r2SCAN predicts that a vacancy–P defect pair (Va_{N}–P_{N}) in alpha-GaN (charge 0, Cs symmetry, local vibrational mode: the 2nd highest of 3, mainly a stretch of Ga-P, in a phonon gap) has a KE(defect P)/KE(mode) of 0.74, a fraction of the mode's kinetic energy on a Ga atom 2.23 Å from the defect's P atom of 0.17, a fraction of the mode's kinetic energy on a Ga atom 2.26 Å from the defect's P atom of 0.03 and an angle of the mode eigenvector to the crystallographic c axis at the defect's phosphorus atom of 63 degrees.
r2SCAN predicts that a H–Al defect pair (H_{i}–Al_{Si}) in 3C-SiC in F-43m (3C polytype, charge 0, Cs symmetry, local vibrational mode: the 2nd highest of 3, a bend or wag of H across its bond to C) has a KE(defect H)/KE(mode) of 0.93, a fraction of the mode's kinetic energy on a C atom 1.10 Å from the defect's H atom of 0.03, a KE(defect Al)/KE(mode) of 0.03 and an angular deviation from ⟨100⟩ of the motion of the hydrogen atom in the defect of 0 degrees.